| Formula | Symmetry | Case | Functional | Remark | Result |
|---|---|---|---|---|---|
| CaSe2O5 | Pbca | F_O defect, Wyckoff 8c, x = 0.1, y = 0.52, z = 0.18, in the chemical potential limit that most favors the defect | r²SCAN with HSE06 band edges | further charges may be stable | defect formation energy E^f for a mid-gap Fermi level 1.34 eV |
| PbAgTb | P63mc | dilute Mn solute | DFT-r2SCAN | it replaces Ag; with a chemical potential of -0.21 eV for the replaced atom | heat of solution ΔH_sol from the pure element 0.35 eV |